PBE predicts that As1 Co1 Fe1 Mn1 (space group #216) has a density of 8.63 g/cm³, an energy above competing phases of 105 meV/atom, a cohesive energy of 4.28 eV/atom and a states at Fermi level of 0.45 per eV per atom.